Experiment gives Co2C (Pnnm) a formation enthalpy of 16.7 kJ/mol (298 K).
Q: What does r2SCAN give for Co2C (space group Pnnm)?
A: The formation energy is 0.25 eV per atom.

Task: estimate the r2SCAN+rVV10 result for Bi7Te (space group R-3m).
Answer: formation energy -0.05 eV per atom

Q: What does r2SCAN give for MgCo2O4 (space group P4122)?
A: The magnetic moment is 0.00 μB per atom.

Task: estimate the r2SCAN result for Sc2N4S (space group Fd-3m).
Answer: magnetic moment 0.00 μB per atom

Q: What does r2SCAN+rVV10 give for the (10-11) surface of Ba8PtHf7O24 (space group P-3m1)?
A: The surface energy is 1.42 J/m².

Q: What does r2SCAN+rVV10 give for NdTlTe2 (space group R-3m) (temperature: 300)?
A: The lattice thermal conductivity along c at 300 K by the Boltzmann equation in r2SCAN is 1.15 W/(m K).

Q: What does r2SCAN give for LaY2Si6N11 (space group P4bm)?
A: The bulk modulus is 161 GPa.

Task: estimate the r2SCAN result for a (11-20)-oriented surface of Zn2MgO3 (space group P63mc).
Answer: surface energy 1.28 J/m²

Task: estimate the linear response in r2SCAN result for Be15Pd2Li (space group P-6m2).
Answer: electron-phonon coupling λ in r2SCAN 0.31

Q: What does r2SCAN give for CaZnGaSi5As2 (space group P-3m1)?
A: The calculated band gap is 0.57 eV.

Task: estimate the HSE06 result for K3B2As3 (space group Cmcm).
Answer: calculated band gap 1.55 eV

Q: What does r2SCAN give for Au4Ag4V (space group I4/mmm)?
A: The formation energy is -0.03 eV per atom.

Task: estimate the PBEsol result for InCsSi7Te12 (space group P1).
Answer: magnetic moment 0.00 μB per atom

Q: What does HSE06 give for Nb2TaB3O12 (space group I41/amd)?
A: The magnetic moment is 0.00 μB per atom.

Q: What does r2SCAN give for a (10-10)-oriented surface of PtNi3 (space group P63/mmc)?
A: The work function is 4.77 eV.

Q: What does r2SCAN+rVV10 give for Sn4Tl3CsTeS5 (space group P21)?
A: The magnetic moment is 0.00 μB per atom.